First-principles data

Compound & Space group & System & Theory & Surface energy per unit area [J m⁻²] & expt. \\
\hline
ramsdellite TiO2 & Pnma & (001) surface plane & r2SCAN & 0.59 & TiO2 (rutile, P42/mnm): mean surface energy = 2.2 J/m² (anhydrous surface) \\
CsSnBi & C222_1 & (010) surface plane & r2SCAN & 0.16 & - \\
LiHgTiNbO6 & Pc & (012) surface plane & r2SCAN & 0.86 & - \\
chalcopyrite GaAlAs2 & I-42d & (110) surface plane & r2SCAN & 0.78 & - \\